monoclinic ZrO2 (P21/c), vacancy on Zr's site, charge -4 by DFT-PBEsol (remark: a lower structure may have been missed; this charge state may not be the stable one) → minimum vacancy-to-oxygen distance d$_{min}$ 2.15 angstrom, O-to-vacancy distance d(O–vac) for the 2nd closest O atom 2.19 angstrom, distance of the 3rd closest oxygen atom from the vacancy center 2.34 angstrom, distance from the vacancy site to the 4th closest O atom 2.40 angstrom, distance from the vacancy to the 5th to 6th nearest O atoms 2.42 angstrom, distance from the vacancy site to the 7th closest O atom 2.46 angstrom